Calculated properties

crystal  symmetry  case  method  remark  result  experiment
ordered BaS₀.₂₅Se₀.₇₅  #65  -  DFT (PBEsol)  doubtful  electron effective mass 0.40 m₀  -
Al4GaAs5  I-4  -  r2SCAN meta-GGA  -  directionally averaged hole effective mass (harmonic mean) 0.241 m₀; polycrystalline shear modulus in the Voigt-Reuss-Hill approximation 45.50 GPa; Hill-averaged Young's modulus 113.7 GPa; isotropic Poisson ratio (VRH) 0.249; empirical-model Hv 6.871 GPa  -
Co₂AlSi  #225  opposite spins on successive (001) layers  HSEsol  -  atomic volume 10.6 Å³/atom  -
Nb₂O₅  #12  strained +3% in shear between [001] and [010]  DD-r²SCANH  -  calculated minimum direct band gap 5.239 eV  unstrained Nb2O5 (orthorhombic, Pbam): band gap 3.5 eV